Calculated properties

| crystal | functional | remark | activation barrier from the adsorbed reactant [eV] |
|---|---|---|---|
| reaction Ir(CH3NC(CH2)NCH3)* → Ir* + CH3NC(CH2)NCH3* on Si-terminated IrSi(011) (axes b < a < c) | rev-vdW-DF2 | this method missed its lab check | 1.20 |